bilayer 3R-MoSe₂ with stacking sequence AbA-BcB from bottom to top, sites labeled bottom to top, uppercase for anions, external vertical field D/ε0, upward taken as positive, frozen geometry, potential in the vacuum above minus that below, external linear potential removed
functional: r²SCAN+rVV10
remark: not checked against measurements
electrostatic potential step at 2 V/nm: 2176.8 mV